First-principles data

## AlN(10$\bar{1}$0) surface with each top-layer Al capped by one OH and each top-layer N by one H, band of the O-H stretch of hydrogen-bonded OH bonded to Al and Hf (one mode per cell) at the reacting site after the step O-H* + HfCl4 → O-HfCl3* + HCl, simulation cell of 0.9 nm²
r²SCAN+rVV10 results
remark: the product may have lower forms; rough for a hydrogen-bonded group
anharmonic wavenumber estimated from a Morse potential: 3243 cm^-1

## amorphous SiO$_{2}$ surface model (OH coverage = 4.1 nm⁻²), band of the O-H stretch of hydrogen-bonded OH bonded to Hf and Si (one mode per cell) at the reacting site before the step O-H* + O-HfI3* → (O)2HfI2* + HI (earlier: HfI4 binds at O-H and loses I as HI), simulation cell of 1.5 nm²
r²SCAN+rVV10 results
remark: such values missed their lab check in r2SCAN+rVV10; one small patch, and a learned potential made the glass; rough for a hydrogen-bonded group
anharmonic wavenumber estimated from a Morse potential: 3196 cm^-1

## cubic (zinc-blende) ZnS(110) with H$_{2}$S adsorbed two-thirds molecularly and one-third dissociatively as SH and H, at one molecule per surface Zn site, band of the S-H stretch of hydrogen-bonded SH2 bonded to Zn (the higher in wavenumber of 2 such; one mode per cell) at the reacting site after the step S-H* + MoO2Cl2 → S-MoO2Cl* + HCl, simulation cell of 1.2 nm²
r²SCAN+rVV10 results
remark: the product may have lower forms; rough for a hydrogen-bonded group
anharmonic wavenumber estimated from a Morse potential: 2423 cm^-1

## amorphous InGaZnO$_{4}$ surface model (OH coverage = 6.9 nm⁻²), band of the O-H stretch of weakly hydrogen-bonded OH bonded to Ga (one mode per cell) at the reacting site before the step O-H* + O-ZnEt* → (O)2Zn* + C2H6 (earlier: ZnEt2 binds at O-H and loses Et as C2H6), simulation cell of 1.2 nm²
r²SCAN+rVV10 results
remark: such values missed their lab check in r2SCAN+rVV10; one small patch, and a learned potential made the glass; rough for a hydrogen-bonded group
anharmonic wavenumber estimated from a Morse potential: 3495 cm^-1